## ThRhGe₃ (space group #107)
isotropic Eliashberg theory in PBEsol results
superconducting temperature by isotropic Eliashberg theory: 0.0 K

## LiGe (space group #123)
isotropic Eliashberg theory in PBEsol results
superconducting temperature by isotropic Eliashberg theory: 3.8 K

## NaLi₂ (space group #227)
isotropic Eliashberg theory in PBEsol results
superconducting temperature by isotropic Eliashberg theory: 0.0 K

## LuYRh2 (space group Fm-3m)
isotropic Eliashberg theory in PBEsol results
superconducting temperature by isotropic Eliashberg theory: 0.0 K

## USi₃ (space group #221)
isotropic Eliashberg theory in PBEsol results
superconducting temperature by isotropic Eliashberg theory: 0.0 K

## BaIrAs (space group #198)
isotropic Eliashberg theory in PBEsol results
superconducting temperature by isotropic Eliashberg theory: 0.0 K

## Th2PbSb (space group R-3m)
isotropic Eliashberg theory in PBEsol results
superconducting temperature by isotropic Eliashberg theory: 0.0 K

## Ni6SbTe2 (space group I4mm)
isotropic Eliashberg theory in PBEsol results
superconducting temperature by isotropic Eliashberg theory: 0.0 K